Computed values

At the LDA level, a two-dimensional (2D) nanosheet of CdGeSe$_2$ (remark: doubtful) shows an E$_{vac}$ − E$_{VBM}$ of 6.0 eV. At the LDA level, a two-dimensional (2D) nanosheet of ordered Sn$_{0.5}$Ge$_{0.5}$S$_2$ shows an E$_{vac}$ − E$_{VBM}$ of 7.0 eV. At the PBEsol level, a two-dimensional (2D) nanosheet of Ge$_5$SiP$_6$ (biaxially strained in plane by +2.4%) shows an E$_{vac}$ − E$_{VBM}$ of 5.7 eV. At the LDA level, a two-dimensional (2D) nanosheet of NaSbBr$_4$ shows an E$_{vac}$ − E$_{VBM}$ of 6.9 eV. At the TPSS level, a two-dimensional (2D) nanosheet of As$_2$S$_3$ shows an E$_{vac}$ − E$_{VBM}$ of 5.5 eV. According to revPBE, a two-dimensional (2D) nanosheet of BSb (biaxially strained in plane by +1.2%) has an E$_{vac}$ − E$_{VBM}$ of 4.4 eV. At the LDA level, a two-dimensional (2D) nanosheet of BiSbS$_3$ (biaxially strained in plane by +0.8%) (remark: doubtful) shows an E$_{vac}$ − E$_{VBM}$ of 6.1 eV. According to PBEsol, a sheet of CaH2O2 (-1.5% biaxial strain in its plane) has an E$_{vac}$ − E$_{VBM}$ of 4.6 eV. According to LAK, a sheet of GeSnS2Se2 has an E$_{vac}$ − E$_{VBM}$ of 6.4 eV. At the r²SCAN level, a sheet of Hf4TiSe10 shows an E$_{vac}$ − E$_{VBM}$ of 5.8 eV. At the HSEsol level, a sheet of CrCl3 (on the lattice of CrBr3) shows an E$_{vac}$ − E$_{VBM}$ of 8.6 eV. According to r2SCAN+rVV10, a two-dimensional (2D) nanosheet of AgPb$_4$O$_4$Cl has an E$_{vac}$ − E$_{VBM}$ of 5.9 eV.